Compound, System, Theory, Remark, Change in oxygen K-edge X-ray absorption onset energy from that of the same atom without the defect [eV], O K-edge XAS centroid shift vs. the same atom in the defect-free structure [eV]
amorphous InGaZnO4 cooled from the melt at 270 K/ps, "O atom (neighbours In at 2.09 Å (which has 3 O), In at 2.20 Å (5 O), In at 2.30 Å (6 O); 3.23 Å from the defect) at an O vacancy (charge 0; the missing O was bonded to 3 In and 1 Ga; nearest metals In at 1.5 Å, In at 2.1 Å, In at 2.4 Å, Ga at 2.8 Å and In at 3.7 Å)", LAK with a full core hole on r2SCAN geometries, such values missed their lab check; a learned potential made the glass, -0.43, -0.39